First-principles data

With HSE06 on r2SCAN geometries, we obtain for an O atom (bonded to 1 In, 2 Ga and 1 Zn; 2.53 Å from the defect) at an O vacancy (charge 0; the missing O was bonded to 1 In, 1 Ga and 2 Zn; nearest metals Ga at 1.5 Å, In at 1.9 Å, Zn at 2.4 Å, Zn at 2.5 Å and Zn at 3.6 Å) in underdense amorphous InGaZnO4 of density 5.24 g/cm³ (remark: such values missed their lab check; a learned potential made the glass) a C_Q(¹⁷O) of -3.67 MHz.